{"compound": "ZrRuAl", "space_group": "Cmcm", "method": "MACE-MPA-0 (machine-learned potential)", "lowest zone-center optical phonon frequency (negative if imaginary) [1/cm]": 105.0}
{"compound": "Mn3V6TiHf2", "space_group": "Immm, no. 71", "method": "DFT-r2SCAN", "average distance d_avg from Hf to the 14 nearest atoms [Å]": 2.830}